Calculated properties

Within DD-RSH-CAM, gadolinium substituting for hafnium in ordered Hf₀.₅Zr₀.₅O₂ (space group P2₁) (an ordered alloy) is found to have a closest gadolinium–oxygen distance, charge state +1 of 2.16 Å, a Gd dopant offset from the lattice site at q = +1 of 0.13 Å, a closest gadolinium–oxygen distance, charge state -1 of 2.19 Å and a Gd dopant offset from the lattice site at q = -1 of 0.07 Å.

Within r²SCAN, gadolinium substituting for lead in lead zirconium oxide (PbZrO₃) (space group Pbam) (on the 4h site with 8 O neighbours at a mean 2.73 Å) is found to have a closest gadolinium–oxygen distance, charge state +1 of 2.38 Å, a Gd dopant offset from the lattice site at q = +1 of 0.09 Å, a closest gadolinium–oxygen distance, charge state -1 of 2.27 Å and a Gd dopant offset from the lattice site at q = -1 of 0.09 Å.